Simulation summary

Formula; Space group; System; Method; Result
cubic Gd2CuZn; #225; -; GGA-PBE; compression modulus 59 GPa
orthorhombic La2CdAl3; #25; -; GGA-PBEsol; "crystal density 5.44 g/cm³; D(EF) 0.86 per eV per atom"
tetragonal La2AgH2; #139; -; r2SCAN+D3; E_form -0.5 eV atom⁻¹
rhombohedral NiCrF6; #148; -; r2SCAN+U; crystal density 3.99 g/cm³
orthorhombic SnSO4; #20; -; GGA-PBE; magnetization M 0.0 μB per atom
rhombohedral LiCu3HfS4; #160; -; r2SCAN+rVV10; magnetization M 0.0 μB per atom
EuPdSn2; Cmcm; -; r²SCAN; "largest local moment 6.83 Bohr magnetons; μ0M 0.85 T; unsigned degree of spin polarisation at EF 30 %; ferromagnetic stabilization energy relative to the lowest competing magnetic order 1 meV per magnetic atom"
CoMnSi2N4; Pc; -; r²SCAN; magnetization M 0.2 μB per atom
tetragonal YMnPd2Sb2; #115; -; GGA-PBE; volume 22 Å3/atom
MoO2(OH); Ama2; -; r2SCAN+rVV10; "crystal density 4.42 g/cm³; E_hull (compound itself excluded from the hull) 102 meV per atom; cohesive energy (E_coh) 5.09 eV atom⁻¹; D(EF) 0.21 per eV per atom"
monoclinic FeOF; #14; -; r2SCAN+U; magnetization M 0.0 μB per atom
YAuIn; P-62m; -; r²SCAN; compression modulus 93 GPa
Cu2NiO4; Imma; -; r²SCAN; "largest local moment 0.93 Bohr magnetons; μ0M 0.34 T; unsigned degree of spin polarisation at EF 100 %"
Na2MgTe2; Ibam; -; r2SCAN+rVV10; "crystal density 3.54 g/cm³; E_hull (compound itself excluded from the hull) 15 meV per atom; cohesive energy (E_coh) 2.89 eV atom⁻¹"
Tm6PtSi2; P-62m; -; r²SCAN; volume 24 Å3/atom
Si7C4N4; P3m1; -; HSE; calculated lowest direct bandgap 4.62 eV
orthorhombic Sr2BN2F; #62; -; r²SCAN; E_form -2.0 eV atom⁻¹
LiCa2P; P63/mmc; -; r2SCAN+rVV10; "crystal density 1.89 g/cm³; cohesive energy (E_coh) 3.21 eV atom⁻¹; D(EF) 0.095 per eV per atom"
orthorhombic HfGaAl; #74; -; r²SCAN; magnetization M 0.0 μB per atom
monoclinic GaTe3Br3; #12; NM calculation; r2SCAN+D4; volume 38 Å3/atom
monoclinic Cs2LaBr5; #11; -; r2SCAN+rVV10; volume 41 Å3/atom
trigonal GeAs4Te7; #164; -; HSE; calculated band gap Eg 0.4 eV
MnMoCl6; P1; -; r2SCAN+U; "crystal density 2.86 g/cm³; E_hull (compound itself excluded from the hull) -2 meV per atom"
rhombohedral LiLu2O3(OH); #160; -; PBE0; volume 11 Å3/atom
orthorhombic KSnCl3; #62; -; r²SCAN; "crystal density 3.07 g/cm³; E_hull (compound itself excluded from the hull) 8 meV per atom; cohesive energy (E_coh) 3.20 eV atom⁻¹"
tetragonal FePt2Ag; #123; -; r²SCAN; magnetization M 0.0 μB per atom
tetragonal Ti4MoBeTe2; #140; -; r²SCAN; "crystal density 6.83 g/cm³; E_hull (compound itself excluded from the hull) 175 meV per atom; cohesive energy (E_coh) 4.42 eV atom⁻¹; D(EF) 0.70 per eV per atom"
monoclinic Na2SnSe2S; #9; -; HSE; calculated lowest direct bandgap 2.22 eV
LiSrSF; P4/nmm; -; HSE; "calculated lowest direct bandgap 4.68 eV; crystal density 3.45 g/cm³; E_hull (compound itself excluded from the hull) 45 meV per atom"
CsLuInF7; Amm2; -; HSE; "calculated lowest direct bandgap 6.97 eV; crystal density 5.56 g/cm³; E_hull (compound itself excluded from the hull) -12 meV per atom"
orthorhombic HfOsBe; #62; -; r²SCAN; E_form -0.5 eV atom⁻¹
rhombohedral Cs2NaP; #160; -; r2SCAN+rVV10; calculated band gap Eg 0.8 eV